Computed values

1. amorphous hydrogenated silicon with 10 at.% hydrogen content (simulated as H₁₂Si₁₀₈), reaction Si-Si + H2S → Si-SH + H-Si of one molecule with one Si-Si bond, at one 2.39 Å bond picked for a low transition state, with the attacked Si bonded to 4 Si, and the leaving Si to 4 Si at angles of 94°, 120° and 124° to the bond, at the transition state: r2SCAN+rVV10 (remark: a learned potential made the glass; other bonds change too) imaginary wavenumber with the rest of the glass held still 934 cm-1, distance from the attacked Si to the leaving Si 2.59 Å, distance from the attacked Si to the molecule's S 2.59 Å, distance from the molecule's S to the transferred H 1.77 Å, distance from the leaving Si to the transferred H 1.85 Å
2. GeSe in the amorphous state, reaction Ge-Se + H2O → Ge-OH + H-Se of one molecule with one Ge-Se bond, at one 2.47 Å bond picked as typical, with the attacked Ge bonded to 2 Se and 2 Ge, and the leaving Se to 3 Ge at angles of 111° and 116° to the bond, at the transition state: r2SCAN+rVV10 (remark: a learned potential made the glass) imaginary wavenumber with the rest of the glass held still 601 cm-1, distance from the attacked Ge to the leaving Se 3.38 Å, distance from the attacked Ge to the molecule's O 1.89 Å, distance from the molecule's O to the transferred H 1.56 Å, distance from the leaving Se to the transferred H 1.54 Å
3. SiOₓ (amorphous, x = 1.75, cell formula Si₄₀O₇₀), reaction Si-O + H2 → Si-H + H-O of one molecule with one Si-O bond, at one 1.65 Å bond picked for a low transition state, with the attacked Si bonded to 3 O and 1 Si, and the leaving O to 2 Si at an angle of 135° to the bond, at the transition state: r2SCAN+rVV10 (remark: the glass is a bond-switching model) imaginary wavenumber with the rest of the glass held still 1126 cm-1, distance from the attacked Si to the leaving O 1.87 Å, distance from the attacked Si to the molecule's attacking H 1.73 Å, distance from the molecule's attacking H to the transferred H 1.17 Å, distance from the leaving O to the transferred H 1.12 Å
4. a-SiC:H (42 at.% H, Si₄₀C₄₄H₆₀), reaction Si-Si + CH3OH → Si-OCH3 + H-Si of one molecule with one Si-Si bond, at one 2.4 Å bond picked for a low transition state and for a low product, with the attacked Si bonded to 3 C and 1 Si, and the leaving Si to 3 C and 1 Si at angles of 96°, 101° and 118° to the bond, at the transition state: r2SCAN+rVV10 (remark: the glass is a bond-switching model) imaginary wavenumber with the rest of the glass held still 1202 cm-1, distance from the attacked Si to the leaving Si 2.72 Å, distance from the attacked Si to the molecule's O 2.01 Å, distance from the molecule's O to the transferred H 1.25 Å, distance from the leaving Si to the transferred H 1.77 Å
5. Al₃O₃N in the amorphous state, reaction Al-N + NH3 → Al-NH2 + H-N of one molecule with one Al-N bond, at one 1.91 Å bond picked as typical, with the attacked Al bonded to 1 O and 3 N, and the leaving N to 4 Al at angles of 87°, 113° and 114° to the bond, at the transition state: r2SCAN+rVV10 (remark: a learned potential made the glass; other bonds change too; the attacked bond doesn't fully break) imaginary wavenumber with the rest of the glass held still 319 cm-1, distance from the attacked Al to the leaving N 2.09 Å, distance from the attacked Al to the molecule's N 2.13 Å, distance from the molecule's N to the transferred H 1.51 Å, distance from the leaving N to the transferred H 1.15 Å
6. hydrogenated amorphous silicon carbonitride (SiCN:H) with 21% H (modelled as Si46N32C26H28), reaction Si-C + H2 → Si-H + H-C of one molecule with one Si-C bond, at one 2.03 Å bond picked for a low transition state, with the attacked Si bonded to 2 N and 2 C, and the leaving C to 4 Si at angles of 112°, 121° and 131° to the bond, at the transition state: r2SCAN+rVV10 (remark: the glass is a bond-switching model; other bonds change too) imaginary wavenumber with the rest of the glass held still 1260 cm-1, distance from the attacked Si to the leaving C 2.35 Å, distance from the attacked Si to the molecule's attacking H 1.74 Å, distance from the molecule's attacking H to the transferred H 0.99 Å, distance from the leaving C to the transferred H 1.50 Å